With ωB97X-D3(BJ), we obtain for gaseous TaMeCl4⁺ (doublet, cation of: tetrachloro(methyl)tantalum) a Ta Hirshfeld charge of 0.70 e, a Hirshfeld fragment charge of the CH3 ligand of 0.17 e, a Hirshfeld charge per Cl atom of 0.04 e, a Hirshfeld spin population ρ_spin(Ta) of 0.12, a net Hirshfeld spin population (α − β) on Me of 0.75 and a spin population (Hirshfeld) of each chlorine atom of 0.03.
With PBEsol on r2SCAN+rVV10 geometries, we obtain for the 180° DW on (10-10) in wurtzite-type Al0.833Sc0.083Ga0.083N (IDB* (zigzag) domain wall, one random supercell of 216 sites, no configurational averaging) (remark: not checked against measurements) a domain wall energy of 230 mJ/m² and an average Peierls-type barrier for one-step motion of a flat domain wall of 478 mJ/m².
Calculations on the 60 Ga atoms in amorphous Ga-Zn mixed oxide with a molar Ga-to-Zn ratio of 5:1 (melt-quench model no. 2, without defects) with r2SCAN with semicore states (remark: such values missed their lab check; a learned potential made the glass) yield an average absolute nuclear quadrupole coupling constant C_Q of ⁷¹Ga across all sites of 18.3 MHz, a mean absolute ⁷¹Ga quadrupolar coupling constant C_Q over the 39 sites coordinated by 4 O atoms of 19.3 MHz and a mean absolute ⁷¹Ga quadrupolar coupling constant C_Q over the 21 sites coordinated by 5 O atoms of 16.5 MHz.
Calculations on the gas-phase reaction WF6 → WF5 + F with a collision-limit estimate on CCSD(T)//PBE0-D3(BJ) with Lindemann falloff (remark: not checked against measurements) yield a log10(k_max / s⁻¹) at 300 °C in 100 Pa N2, with k_max an upper bound on the rate constant of -25.7.
With transition-state theory on ωB97M-V, we obtain for the gas-phase reaction BiH2I → BiH + HI (remark: not checked against measurements; spin-contaminated; the products need a change of spin) a log10[k∞(200 °C)/s⁻¹] of -0.7, a log10[k∞(300 °C)/s⁻¹] of 1.9 and a log10[k∞(400 °C)/s⁻¹] of 3.7.
Calculations on *Al(CH2CHCH2) → *Al + *CH2CHCH2 on CoAl(110), Al/Co-terminated with rev-vdW-DF2 (remark: this method missed its lab check) yield a reaction barrier measured from the adsorbed reactant of 0.79 eV.
With harmonic transition-state theory on rev-vdW-DF2, we obtain for the surface step RhF6* + AlCl3* → RhF5* + AlCl3F* on the Al/Rh-terminated (110) face of RhAl (remark: this method missed its lab check on barriers; only an estimate, as no saddle converged) a log10(k_rev/s⁻¹) at 300 °C, per site at unit coverages of -20.8.
Calculations on gaseous InMe3(thf) (name: trimethyl(tetrahydrofuran)indium) with r2SCAN-D4//ωB97X-D3(BJ) (remark: not checked against measurements; the ion is at best metastable) yield a vertical electron detachment energy of the weakly bound anionic fragment complex of 1.19 eV.